DFT results

AlCu$_2$Ni$_4$ [P2$_1$/m] | r2SCAN | volume: 11.0 Å³ per atom
Ti$_3$Am$_2$O$_8$ [C2/m] | r2SCAN+U | volume: 13.1 Å³ per atom